DFT results

Task: estimate the DFT-PBE result for Co substituting for Ti in O3-NaTiO2 (R-3m) (1 in 7).
Answer: cell parameter a 3.021 Å, c-axis length 16.47 Å, average distance from the dopant site to its 6 nearest neighbors 2.204 Å and relative change in volume per atom 0.582 %

Q: What does MACE-MPA-0 (machine-learned potential) give for Ba2SiGeO6 (P2_1, No. 4)?
A: The heat of formation is -2.78 eV atom⁻¹.

Task: estimate the DFT-PBEsol result for the (11-20) surface of WC-type NbN (P-6m2) (4.4 Å film).
Answer: average nearest-neighbor distance 2.101 Å, separation of the film's two opposite outermost atomic planes 2.757 Å and minimum nearest-neighbour distance 2.056 Å

Q: What does optB88-vdW give for PbSnSe2(11-20) (R-3m, No. 166) (8.7 Å thick film)?
A: The E_vac − E_CBM is 3.80 eV.

Task: estimate the PW91 result for a neutral Hg interstitial in Cd4HgS5 (Cm) (30-atom cell).
Answer: calculated widest band gap in the vicinity of the Fermi level 0.434 eV and calculated energy gap between occupied and unoccupied states 0.434 eV

Task: estimate the DFT-HSE06 result for TiGeO4 (Cmmm).
Answer: calculated minimum direct energy gap 2.822 eV

Task: estimate the MS2 result for CdZnO2 (Pmc2_1, No. 26) (remark: doubtful: it includes the strain energy of another functional's geometry).
Answer: heat of formation -1.14 eV atom⁻¹

Task: estimate the WC result for a Cd(Li) center in lithium chloride (LiCl) (R-3m, No. 166) (doped at 1 in 16, biaxially strained by +1% in the (111) plane) (remark: doubtful: a missing or small moment may come from starting with too little spin, or none).
Answer: total magnetic moment per cell 0.000 μB and maximum local spin moment 0.000 μB

Task: estimate the MACE-MPA-0 (machine-learned potential) result for ScGaAl2O6 (R3, No. 146).
Answer: bulk elastic modulus 194 GPa

Task: estimate the PBE+D3 result for AlInGa2N2As2 (Pmm2, No. 25).
Answer: DOS within ~0.4 eV of EF 0.145 states/eV per atom

Task: estimate the MACE-MPA-0 (machine-learned potential) result for TiSnGeSiO8 (P1, No. 1).
Answer: heat of formation -2.36 eV atom⁻¹

Task: estimate the DFT-PBE result for ZrWN2 (P-6m2).
Answer: DOS within ~0.2 eV of EF 0.386 states/eV per atom and avg. Fermi velocity vF 6.003 10⁵ m/s